monoclinic Ni3Cu3Sn2 [No. 6]; DFT-r2SCAN; ΔEf: -0.05 eV per atom
trigonal ordered Si0.5Ge0.25Sn0.25 (11-20) [No. 156], 6.1 Å layer with hydrogen surface passivation; DFT-PBEsol; ionization potential: 5.05 eV
ε-TiH2 [No. 139], V_Ti (q = 0) defect, biaxially strained by +1.6% in the (001) plane, cell of 24 atoms; DFT-r2SCAN (remark: doubtful: the average over energy may be far from the value at the Fermi level itself, and can even change the other way); density of states within about 0.4 eV of the Fermi energy: 0.289 states/eV per atom
monoclinic HgZn3S2Se2 [No. 8], Al_Zn defect (next to 2 S and 2 Se), x_Al = 16.7%; WC; theoretical largest eigenvalue gap in the neighborhood of the Fermi level: 0.795 eV; theoretical occupied-unoccupied gap: 0.000 eV
orthorhombic TiCuAl2 (100) [No. 31], 6.2-Å-thick slab; DFT-PBEsol; density of states within about 0.2 eV of the Fermi energy: 0.673 states/eV per atom
NaCl-type InP; DFT-r2SCAN (remark: doubtful); density of states within about 0.4 eV of the Fermi energy: 0.427 states/eV per atom
elpasolite Cs2KScCl6 [Fm-3m]; PET-OMat-S (machine-learned potential); ΔEf: -2.27 eV per atom
V3CrO4Br4, 2D slab; DFT-PBE; average nearest-neighbor distance: 2.153 Å; vertical distance between the top and bottom atoms: 5.408 Å; a-axis length: 6.790 Å; cell parameter along the b axis: 7.689 Å; average distance from V to its 4 nearest neighbors: 2.039 Å; average distance from Cr to its 4 nearest neighbors: 2.030 Å
tetragonal VAu4 (110) [No. 87], 4.6-Å-thick slab; DFT-PBE; magnetization M: 0.47 μB/atom
rhombohedral LaYAl2O6 [No. 155]; DFT-PBEsol; atomic volume: 10.5 Å^3/atom
Ti [Fm-3m], (111) surface, 4.7 Å film; vdW-DF-cx; theoretical bandgap: 0.00 eV; vs observed: bulk Ti (hexagonal): band gap 0 eV (a metal, no gap)
Ga2Al3As3Sb2 [R3m]; PET-OMat-S (machine-learned potential); Hill shear modulus: 32.16 GPa; Young's modulus (Voigt–Reuss–Hill average): 80.46 GPa; single-crystal elastic constant C11: 99.20 GPa; single-crystal elastic constant C12: 32.13 GPa; single-crystal elastic constant C13: 27.16 GPa; single-crystal elastic constant C33: 114.1 GPa
monoclinic Ge8S4TeSe3 [No. 8]; GLLB-SC; me*: 0.31 m_e
orthorhombic ordered Ge0.25Si0.75 [No. 42], As_Ge defect, 1 of 8 replaced; DFT-PBEsol; substitutional energy: 0.27 eV
monoclinic SrCaCd4Sb4 [No. 12]; MACE-MPA-0 (machine-learned potential); atomic volume: 30.6 Å^3/atom
cubic Ca3MgSe4 [No. 221]; DFT-r2SCAN; K0: 54 GPa
RuCuAl4 [R-3m], (11-20) surface, 4.1 Å film; DFT-r2SCAN; workfunction: 4.39 eV
In2GaAlO4 [P-3m1], neutral Ga vacancy, 32-atom cell; DFT-PBEsol; average displacement of first-nearest-neighbor atoms away from the defect site: 0.144 Å; maximum displacement of a host atom from its unrelaxed position: 0.146 Å
AlAs (110), 8.0-Å-thick slab; DFT-r2SCAN; ionization potential: 5.66 eV; vs observed: AlAs (F-43m): ionisation energy 6 eV
clausthalite (PbSe), (110) face, 8.8-Å-thick slab; DFT-HSE06; theoretical bandgap: 1.76 eV; vs observed: bulk PbSe (halite, Fm-3m): band gap 0.27 eV
BaSrGa3Al [P3m1]; PET-OMAD-S (machine-learned potential); lowest ω_opt(Γ) (< 0 if imaginary): 60.97 cm⁻¹
rhombohedral Al2NP [No. 160], Ge_P defect, 1 of 7 replaced; DFT-r2SCAN (remark: doubtful: it includes the strain energy of another functional's geometry); substitutional energy: 2.79 eV
trigonal LiAgI2O6 [No. 143]; MACE-MPA-0 (machine-learned potential); atomic volume: 16.4 Å^3/atom
monoclinic InGaO3 [No. 8]; PBE0@PBE; theoretical largest eigenvalue gap in the neighborhood of the Fermi level: 3.444 eV; theoretical occupied-unoccupied gap: 3.444 eV; vs observed: InGaO3 (β-Ga2O3 type, C2/m): band gap 3.3 eV (approximate)